{"compound": "MgCoO(PO4)", "space_group": "P-1, triclinic", "method": "r2SCAN+U shifted to the HSE06 gap", "n(0)": 1.90, "high-frequency dielectric constant": 3.61, "index of refraction at 589 nm": 2.00, "Δn(λ → ∞)": 0.423, "589 nm birefringence": 0.588, "optical absorption edge at 1 μm⁻¹ (direct transitions only) [eV]": 3.02}
{"compound": "ScAg6Al6", "space_group": "Immm, orthorhombic", "method": "r2SCAN meta-GGA", "ε_2^inter(0.5 eV)": 90, "ε_2^inter(0.75 eV)": 71, "ε_2^inter(1 eV)": 49, "ε_2^inter(1.25 eV)": 41, "ε_2^inter(1.5 eV)": 35, "ε_2^inter(2 eV)": 27}
{"compound": "CsEu(SeO4)2", "space_group": "R-3, rhombohedral", "method": "r2SCAN meta-GGA", "cesium electric field gradient (V_zz) [×10²¹ V/m²]": 7.62, "Cs-site field-gradient asymmetry parameter": 0.00, "absolute value of the nuclear quadrupole coupling constant of cesium [MHz]": 0.632, "highest nuclear quadrupole resonance frequency of cesium [MHz]": 0.135, "selenium electric field gradient (V_zz) [×10²¹ V/m²]": -5.70, "Se-site field-gradient asymmetry parameter": 0.00}
{"compound": "CaAu2Al", "space_group": "Pnma", "method": "r2SCAN meta-GGA", "electronic density of states at the Fermi level N(E_F) [per eV per atom]": 0.32}
{"compound": "C10H8Br2CdN2", "space_group": "C2/c, monoclinic", "method": "r2SCAN+rVV10", "N 2p orbital occupancy per atom": 3.6, "centroid of the occupied N 2p PDOS (E_VBM = 0) [eV]": -4.14, "H 1s orbital occupancy per atom": 0.7, "centroid of the occupied H 1s PDOS (E_VBM = 0) [eV]": -5.75, "Cd 4d orbital occupancy per atom": 10, "centroid of the occupied Cd 4d PDOS (E_VBM = 0) [eV]": -6.49}
{"compound": "La3CoAg", "space_group": "C2/m, monoclinic", "method": "r2SCAN meta-GGA", "Ag 4d orbital occupancy per atom": 9.7, "centre of gravity of the occupied Ag 4d states with respect to the Fermi energy [eV]": -4.95}
{"compound": "Sc8P3Te3S", "space_group": "R-3m, rhombohedral", "method": "r2SCAN meta-GGA", "N(E_F) with SOC [per eV per atom]": 0.47}
{"compound": "ScMoO2", "space_group": "C2/c, monoclinic", "method": "r2SCAN+U", "energy above the convex hull [meV per atom]": 277, "mass per unit volume [g/cm³]": 5.14}
{"compound": "SmYNCl3", "space_group": "C2/m, monoclinic", "method": "r2SCAN meta-GGA", "energy offset between the first and second valence bands [eV]": 0.52}
{"compound": "NbAu8", "space_group": "I4/mmm, tetragonal", "method": "r2SCAN meta-GGA", "plasma frequency [eV]": 3.09, "root-mean-square Fermi velocity [×10⁵ m/s]": 3.49, "ρλ [×10⁻¹⁶ Ω m²]": 20.8, "lowest Drude plasma frequency [eV]": 2.69, "largest principal value of ω_p [eV]": 3.75, "ρ_0λ along the best axis [×10⁻¹⁶ Ω m²]": 14.1}
{"compound": "CoNiP6", "space_group": "C2/m, monoclinic", "method": "r2SCAN meta-GGA", "V/N [A^3/atom]": 14.5}
{"compound": "Na2Mg(SeO4)2·2H2O", "space_group": "P-1, triclinic", "method": "r2SCAN meta-GGA", "bulk modulus [GPa]": 46}